Calculated properties

## hydroxylated monoclinic HfO2(-111), with 2.3 terminal OH and 2.3 bridging OH per nm², Hf atom (in C5H6HfO; bonded to O and 5 C, and to 3 O of the surface) of the adsorbed product of the step (O)2Hf(C5H5)(NMe2)* + H2O → (O)2Hf(C5H5)(OH)* + HNMe2 (earlier: HfCp(NMe2)3 binds at O-H and loses NMe2 as HNMe2, then the grafted group loses NMe2 as HNMe2 to another O-H), coverage 0.76 per nm²
HSE06 ΔSCF on r2SCAN+rVV10 geometries results
remark: its lab check passed, but had no case like this; the product may have lower forms; less sure for a transition metal in a compound
core-level Hf 4f7/2 binding-energy shift (relative to the substrate's own line): -0.20 eV